According to PET-OMat-S (machine-learned potential), Co6BGa2 [P-62m] (remark: without LO-TO splitting) has a top optical phonon of 605 cm⁻¹.